Computed values

We ran r²SCAN molecular dynamics on the recoil ejection of SiCl from the surface of H-terminated Si(100)-(2×1) (initially one H per dimer atom) with 6.8 H atoms per nm² replaced by Cl (1.18 nm² cell, 0 K, one simulation of a 9.526 eV kick along the outward normal to the whole SiCl unit, which is anchored by 3 Si-Si bonds and whose Si sits 1.94 Å below the top atom) and found that its height gain of the SiCl after 120.21 fs is 3.53 angstrom and its height gain of the SiCl after 153.44 fs is 4.01 angstrom. When B2 IrGa (after r2SCAN structural relaxation) is calculated with r²SCAN with spin–orbit coupling + Boltzmann transport with a constant mean free path (remark: the same calculation in r2SCAN missed its lab check; the mean Hall coefficient's sign depends on the scattering that is assumed), the ordinary low-field Hall coefficient RH at 295 K (negative for electrons) is -1.94 ×10⁻¹⁰ m³/C. We ran DFT (r2SCAN) on a Zn atom (bonded to 4 O; 3.56 Å from the defect) at an O vacancy holding one H (charge -1; as H on metal; the missing O was bonded to 2 In, 1 Ga and 1 Zn; nearest metals Zn at 1.9 Å, Ga at 2.0 Å, In at 2.6 Å, In at 2.8 Å and Ga at 3.2 Å) in reduced-density amorphous InGaZnO4 (ρ = 5.53 g cm⁻³) (remark: such values missed their lab check; a learned potential made the glass; metals trap two of the electrons, and in HSE06 such forms are almost never as stable as charge +1) and found that its zinc-67 quadrupolar coupling C_Q is 21.2 MHz and its η (EFG) is 0.86. We ran a collision-limit estimate on CCSD(T)//PBE0-D3(BJ) on the gas-phase reaction Al(NHMe)3 → Al(NHMe)2 + NHMe (remark: not checked against measurements) and found that its log10 of the upper limit to the high-pressure-limit rate constant (s⁻¹) at 200 °C is -25.9, its log10 of the upper limit to the high-pressure-limit rate constant (s⁻¹) at 300 °C is -18.0 and its log10 of the upper limit to the high-pressure-limit rate constant (s⁻¹) at 400 °C is -12.5. When a tetragonal P4mm PbTiO3(001) ferroelectric capacitor with Cu(001) electrodes under short-circuit boundary conditions (17 cation planes thick, ending in PbO, fcc Cu strained to fit the film, abrupt single-domain model, planes counted from the interface that the polarization points away from) is calculated with r²SCAN+rVV10 (remark: not checked against measurements; the electrode is strained by up to 8.7%), the avg. cation Bader charge, cation plane no. 13 is 1.43 e, the avg. cation Bader charge, cation plane no. 14 is 2.31 e, the avg. cation Bader charge, cation plane no. 15 is 1.43 e, the avg. cation Bader charge, cation plane no. 16 is 2.30 e and the avg. cation Bader charge, cation plane no. 17 is 1.05 e. When Si randomly substituted for Sc in orthorhombic ScSi (space group Cmcm) (Sc-site fraction 12%, overall site fraction 6.2/100) is calculated with DFT-PBEsol (remark: many defects may have changed form on relaxing), the d_min(Sc–Sc) is 3.21 angstrom, the shortest Sc–Si distance is 2.64 angstrom and the d_min(Si–Si) is 2.29 angstrom. We ran a collision-limit estimate on ωB97M-V//PBE0-D3(BJ) with Lindemann falloff on the gas-phase reaction Al(EtCp) → Al + EtCp (remark: not checked against measurements) and found that its log₁₀ kub (s⁻¹), upper bound at T = 300 °C and p(N2) = 100 Pa is -18.3. When the reaction IrO(Cp)* → IrO* + (Cp)* on Ir(111) is calculated with harmonic transition-state theory on optB88-vdW//rev-vdW-DF2 (remark: the same calculation in rev-vdW-DF2 missed its lab check on barriers), the decadic logarithm of the forward rate coefficient in s⁻¹ at 200 °C is 7.4, the decadic logarithm of the forward rate coefficient in s⁻¹ at 300 °C is 8.4, the decadic logarithm of the forward rate coefficient in s⁻¹ at 400 °C is 9.1 and the log10 kb (s⁻¹ per site, unit coverages) at 300 °C is 3.1. When phosphorus-doped 3C-SiC (F-43m) with [P_C] = 4.5×10²⁰ cm⁻³ (0.926% of that sublattice) (neutral dopants in a periodic supercell, undoped r2SCAN lattice parameters, without SOC) is calculated with DFT (r2SCAN) (remark: not checked against measurements), the Fermi level relative to the conduction band minimum of the undoped host at the same electron concentration with a jellium background is 0.305 eV. When the initial uptake of MoCl5 after the inhibitor (dimethylamino)trimethylsilane (100 Pa; a full layer wherever it stays) on Ru(0001), with a full layer of H in fcc hollows versus amorphous SiO2 with 4.1 OH per nm² (partial pressure of the precursor: 10 Pa) is calculated with transition-state theory on rev-vdW-DF2//r²SCAN+rVV10 (no better than guessing on published processes) (remark: this method missed its lab check on sticking probabilities; first steps on ideal surfaces, not a film's selectivity; one patch of a glass that a learned potential made; the limits are for a further step that takes 1 s or no time; the slab has a lower form; this approach missed its lab check on selectivity), the lower limit of log10 of the uptake rate on H-covered Ru over that on SiO2 (250 °C) is 5.9 and the upper limit of log10 of the uptake rate on H-covered Ru over that on SiO2 (250 °C) is 13.3. When a (001) rs-MgO/rs-BeO SL (layer thicknesses of 5 and 1 cation planes, stress-free P21 structure) is calculated with DFT-PBEsol (remark: not checked against measurements; functionals give different space groups), the lowest Γ-point optical phonon frequency (24-atom cell, no LO-TO splitting) is 125 cm^-1 and the ω_max(Γ) (optical modes, 24-atom cell, no LO-TO splitting) is 857 cm^-1. When an ordered monolayer of the phosphonic acid C12H11O3P (R-PO(OH)2 → RPO3H* + ½ H2, R = biphenyl-4-yl) on bare Cu(111) is calculated with BEEF-vdW on rev-vdW-DF2 geometries (remark: this kind of calculation missed its lab check), the coverage Γ of lowest E per molecule (tested at 3.64, 4.55 and 5.21) is 3.64 molecules/nm². We ran transition-state theory on optB88-vdW//r²SCAN+rVV10 on the reaction ZrCl4 → ZrCl3* + Cl* at a full inhibitor layer of butanethiol (bound by BuSH → C4H9S* + ½ H2; 5.6 per nm²), less one molecule per cell, on clean TiN(100) surface (surface cell area 1.78 nm², p = 10 Pa) (remark: not checked against measurements; an unconfirmed saddle; its electronic state is in doubt; other bonds change too; the inhibitors move aside, over an unknown barrier; the reference layer relaxed to a lower form; with estimated vibrations) and found that its lg(r_net / s⁻¹) per site, competing pathways excluded, T = 150 °C is -11.8, its lg(r_net / s⁻¹) per site, competing pathways excluded, T = 250 °C is -9.8 and its lg(r_net / s⁻¹) per site, competing pathways excluded, T = 350 °C is -9.7. When C_O-F complex near the a-Al2O3/a-InGaZnO4 interface (1.2 angstroms inside the InGaZnO4 (amorphous) from interface 1) is calculated with HISS (remark: one site in one model; shallow levels aren't counted; a nearby site is lower; a lower state of another sort isn't counted; includes a wider rearrangement of the stack), the most stable charge state over the full EF range of the a-InGaZnO4 bandgap is 3 e. When Cr substituting for Si in 4H-SiC (Wyckoff 2b site, 4-fold coordinated by C, mean neighbour distance 1.89 Å) is calculated with r²SCAN with HSE06 band edges (remark: less sure for a partly filled d or f shell; a charge may not be stable; the host's gap may be too narrow; this method missed its lab check), the transition level ε(2+/1+) measured from the VBM is 0.10 eV and the transition level ε(2+/1+) measured down from the CBM is 3.04 eV. We ran rev-vdW-DF2 on the band of the Si-O stretch of OH bonded to Si (mixed with the motion of the slab's own bonds; 4 modes per cell) at the reacting site before the step O-H* + SiMe3(NMe2) → O-SiMe2(NMe2)* + CH4 on a-SiO2 (4.1 OH/nm²) (slab model with a cell area of 1.5 nm²) (remark: such values missed their lab check in r2SCAN+rVV10; one small patch, and a learned potential made the glass) and found that its intensity-weighted average harmonic wavenumber is 935 cm^-1. We ran rev-vdW-DF2 on Ru/Si-terminated CsCl-type RuSi(110) with one Ru atom replaced by Sb at a depth of 0.2 Å (Sb moves off-site on relaxation) (remark: metastable, as the impurity lies lower away from the site) and found that its h_Sb above the clean-surface top atomic plane is 1.70 angstrom, its distance of Sb from the ideal lattice position is 2.10 angstrom, its minimum Sb–Ru interatomic distance is 2.67 angstrom, its minimum Sb–Si interatomic distance is 2.75 angstrom, its partial charge on Sb from Bader analysis is 0.14 e and its maximum relaxation distance of any host atom is 0.19 angstrom. We ran ωB97M-V//ωB97X-D3(BJ) on the gas-phase dissociation Ge(CH2SiMe3)Cl3⁻ → Ge(CH2SiMe3)Cl2⁻ + Cl (remark: not checked against measurements) and found that its reaction energy for dissociation at 0 K is 2.34 eV. We ran HSE06 (partly with r²SCAN force constants) + T-matrix and Boltzmann transport on P substituting for N in beta-Si3N4 (space group P6_3/m) (6h N site, charge +1, 1 unpaired electron, no free-carrier scattering, averaged over directions) (remark: the same calculation in r2SCAN missed its lab check on dopants that give free carriers; the defect's scattering is probably a little low; leaves out scattering by the defect's spin or reorientation; this method makes the pure crystal's conductivity far too high; a defect's relative effect may be much too large) and found that its critical defect concentration for a 10% drop in κL at 300 K is 3.3e+18 cm⁻³ and its critical defect concentration for a 50% drop in κL at 300 K is 4.8e+19 cm⁻³. When Si dangling bond (two Si and one O back bonds) near the interface of HfO2 on Si(001) with a SiO2 interlayer (0.6 Å into the Si from interface 1, the upper (001) face of Si against SiO2, total charge 0, reaction: Si-H + H2O → Si-OH + H2) is calculated with r²SCAN + transition-state theory with a kT/h prefactor (remark: one path at one site in one model; not checked against measurements), the log10 of the forward rate constant (s⁻¹) from the ZPE-corrected barrier at 125 °C is -28.4 and the log10 of the forward rate constant (s⁻¹) from the ZPE-corrected barrier at 400 °C is -11.3. When Ca-doped m-Hf0.5Zr0.5O2 (P21/c), 3.12 cat% Ca, with 1.56% compensating O vacancies (coherent with the (111) plane of the polar phase at +3% biaxial strain, in its own most stable orientation, one SQS supercell (Zr16Hf15CaO63)) is calculated with DFT-PBEsol (remark: not checked against measurements), the mean static k value at fixed strain is 20.7, the static κ normal to the film at fixed strain, with the long axis about 55° and the 2-fold axis about 55° off the film normal and the normal in the obtuse angle is 21.1, the mean high-frequency relative permittivity is 5.20, the lowest eigenvalue of the clamped static dielectric tensor is 16.8, the middle eigenvalue of the static dielectric tensor at fixed strain is 21.8 and the largest principal low-frequency dielectric constant, clamped (fixed strain) is 23.3. We ran LAK on r²SCAN geometries on heavily sulfur-doped ZnO (P63mc, 2.78% of the oxygen replaced, 1.2×10²¹ dopant atoms/cm³) (neutral dopants in a periodic supercell, undoped r2SCAN lattice parameters, without SOC) (remark: not checked against measurements) and found that its valence band edge shift due to doping (lowest split component) is -0.239 eV, its spectral weight of the lowest sublevel of the split valence band edge is 11 %, its Ev(doped) − Ev(undoped) for the second-lowest sublevel of the split edge is 0.087 eV and its weight of the second-lowest split VBM level in the spectral function is 83 %. We ran hybrid DFT (HSE06) on a near-interfacial O_i defect in a heterostructure of a-Al2O3 on bixbyite In2O3(001) (1.9 Å into the amorphous Al2O3 from interface 2, bonded to 2 Al + 1 In at charge +2, bonded to 4 Al at charge -2, Fermi level at the VBM of bixbyite In2O3, against O2 molecules) (remark: one site in one model; the defect moves or rebonds away from this site; not checked against measurements) and found that its defect formation energy in charge state 0 is 1.27 eV. We ran r²SCAN+rVV10 on a 5-layer stack of WS2 in AbA BcB AbA BcB AbA stacking (sites lettered from the bottom, anions in capitals) (remark: not checked against measurements) and found that its binding energy per pair of adjacent layers is 22.31 meV Å⁻². We ran detailed balance with unit sticking on rev-vdW-DF2 on the WCl3/W(110) adsorption system (remark: this method missed its lab check on binding energies; some starts fell apart, so it may be short-lived) and found that its log10(k_des/s⁻¹) at 200 °C is -42.2, its log10(k_des/s⁻¹) at 300 °C is -31.7 and its log10(k_des/s⁻¹) at 400 °C is -24.3. We ran transition-state theory on optB88-vdW//r²SCAN+rVV10 on the reaction [C5H7O2]* + Hf(NMe2)4 → NMe2* + [C5H7O2]Hf(NMe2)3* (Hf(NMe2)4 = tetrakis(dimethylamido)hafnium) at a full inhibitor layer of acetylacetone (enol) (bound by Hacac → C5H7O2* + ½ H2; 2.7 per nm²), less one molecule per cell, on clean Co(0001) surface (surface cell area 1.47 nm², p = 10 Pa) (remark: not checked against measurements; from a constrained structure, not a true saddle; with estimated vibrations) and found that its log10 of the rate constant from the adsorbed state in s⁻¹ at 250 °C is 8.7. When a short-circuited thin-film capacitor of (001)-oriented P4mm BaTiO3 contacted by the RuO2 planes of two SrRuO3(001) electrodes (25 cation planes thick, ending in BaO, cubic perovskite SrRuO3 strained to fit the film, abrupt single-domain model, at the interface that the polarization points away from) is calculated with r²SCAN+rVV10 (remark: not checked against measurements), the interfacial Ba–Ru contact density (Ba in the film, Ru in the electrode) is 25.4 per nm², the shortest Ba(film)–Ru(electrode) distance is 3.45 angstrom, the mean contact distance d(Ba_film–Ru_electrode) is 3.45 angstrom, the interfacial Ba–Sr contact density (Ba in the film, Sr in the electrode) is 6.4 per nm², the shortest Ba(film)–Sr(electrode) distance is 3.97 angstrom and the mean contact distance d(Ba_film–Sr_electrode) is 3.97 angstrom. We ran r²SCAN+rVV10 on oxygen-deficient ferroelectric o-phase HfO2 (Pca2_1), uncompensated, O-site vacancy fraction 4.69% (Hf32O61 cell at zero stress, coherent polarization reversal in which polar layers become spacers and vice versa) (remark: not checked against measurements) and found that its energy barrier for polarization reversal is 79.4 meV per formula unit, its ΔE between final and initial polarization states, E_final − E_initial, with dopants kept on their original sites is 21.8 meV per formula unit and its ferroelectric polarization Ps along c, half of the total reversal 2P_s is 54.9 μC/cm². When wurtzite Al0.67Sc0.33N with B on 8.33% of the cation sites ((0001) film at 0% biaxial strain, one quasi-random Al28Sc16B4N48 cell, uniform polarization reversal through the layered hexagonal structure) is calculated with DFT-PBEsol (remark: not checked against measurements), the energy barrier for polarization reversal is 162.5 meV per formula unit and the ΔE between final and initial polarization states, E_final − E_initial, with dopants kept on their original sites is 19.7 meV per formula unit. When the gas-phase dissociative ionization e⁻ + Ge(O)H2 → GeH2⁺ (as loosely held pieces) + O + 2 e⁻ is calculated with PBE0-D3(BJ)//ωB97X-D3(BJ) (remark: not checked against measurements), the thermochemical reaction threshold ΔE(0 K) is 13.24 eV. We ran PBEsol (partly with r²SCAN force constants) + T-matrix and Boltzmann transport on the oxygen monovacancy (V_O) in rutile SnO2 (space group P4_2/mnm) (neutral defects, 1 × 10²⁰ cm⁻³, directionally averaged) (remark: the same calculation in r2SCAN missed its lab check; a lower structure may have been missed; this charge state may not be the stable one) and found that its phonon thermal conductivity at 200 K is 30.3 W/(m K), its phonon thermal conductivity at 400 K is 17.5 W/(m K) and its phonon thermal conductivity at 600 K is 12.3 W/(m K). When As on O's site in β-Ga2O3 (space group C2/m) (charge 0, spin 1/2, on the O site with 3 Ga at a mean 1.91 Å, about Cs symmetry, nucleus: Ga with 5 O at 1.94 to 2.17 Å and 1 As at 2.34 Å, 2.34 Å from the atom with the most spin, mean of 2 alike) is calculated with PBEsol on HSE06 geometries (remark: this charge is never the stable one), the CQ(⁶⁹Ga) is -29.3 MHz and the integrated spin magnetization in the atom's Voronoi volume is 0.026 electrons.